Calculated properties

trigonal Cs6OTeS [P3m1] by r2SCAN -> density 4.479 g/cm³, mean nearest-neighbour distance 3.037 Å, lattice parameter along the a axis 8.093 Å, lattice parameter c 6.361 Å, average distance between Te and its 12 nearest neighbours 3.983 Å, average distance between S and its 12 nearest neighbours 3.962 Å
CoMoN2 [P63/mmc] by r2SCAN -> density 7.919 g/cm³, mean nearest-neighbour distance 2.120 Å, lattice parameter along the a axis 2.886 Å, lattice parameter c 10.63 Å, avg. NN distance at the Co site (6 neighbors) 2.155 Å
Ge2Sc [Fmmm] by r2SCAN -> density 5.669 g/cm³, mean nearest-neighbour distance 2.670 Å, lattice parameter along the a axis 4.485 Å, cell length b 5.218 Å, lattice parameter c 9.523 Å, avg. NN distance at the Ge site (12 neighbors) 3.024 Å
orthorhombic intermetallic Ti2Ta [Cmcm] by r2SCAN -> density 8.716 g/cm³, mean nearest-neighbour distance 2.773 Å, lattice parameter along the a axis 8.417 Å, cell length b 5.301 Å, lattice parameter c 4.725 Å, avg. NN distance at the Ta site (12 neighbors) 2.926 Å
orthorhombic barium calcium sulfide (Ba2CaS3) [Immm] by PBEsol -> density 3.956 g/cm³, mean nearest-neighbour distance 2.981 Å, lattice parameter along the a axis 4.292 Å, cell length b 6.175 Å, lattice parameter c 13.01 Å, avg. NN distance at the Ca site (6 neighbors) 2.961 Å
tetragonal B7N5Sb2 [I-4m2] by r2SCAN -> density 4.939 g/cm³, mean nearest-neighbour distance 1.725 Å, lattice parameter along the a axis 2.644 Å, lattice parameter c 37.44 Å, avg. NN distance at the Sb site (4 neighbors) 2.621 Å
full-Heusler AlFeCo2, (001) biaxial strain, ε = -1% by r2SCAN -> density 7.427 g/cm³, mean nearest-neighbour distance 2.443 Å, shortest Al–neighbor distance in the first coordination shell 2.443 Å, maximum distance from Al to its first-shell neighbors 2.443 Å, out-of-plane strain ε⊥ for the (001) orientation 1.058 %
trigonal potassium chromium oxide (K2CrO2) [P-3m1] by r2SCAN -> density 2.850 g/cm³, mean nearest-neighbour distance 2.184 Å, lattice parameter along the a axis 3.186 Å, lattice parameter c 10.75 Å, average distance from the K site to its first coordination shell 2.357 Å
ScTa3Nb4 [P4/mmm] by PBEsol -> density 11.06 g/cm³, mean nearest-neighbour distance 2.839 Å, lattice parameter along the a axis 4.662 Å, lattice parameter c 6.625 Å, avg. NN distance at the Sc site (8 neighbors) 2.902 Å
tetragonal yttrium scandium sulfide (YScS2) [P4/mmm] by PBEsol -> density 4.351 g/cm³, mean nearest-neighbour distance 2.663 Å, average distance between Y and its 6 nearest neighbours 2.663 Å, average distance between Sc and its 6 nearest neighbours 2.663 Å
monoclinic Au2KCs3AsP [Pm] by r2SCAN -> density 5.618 g/cm³, mean nearest-neighbour distance 3.017 Å, lattice parameter along the a axis 6.472 Å, cell length b 6.631 Å, lattice parameter c 6.846 Å, conventional unit-cell parameter β 109.4 °
NaRhS2 [P-3m1] by r2SCAN -> density 4.446 g/cm³, mean nearest-neighbour distance 2.515 Å, lattice parameter along the a axis 3.600 Å, lattice parameter c 6.322 Å, avg. NN distance at the Na site (8 neighbors) 2.933 Å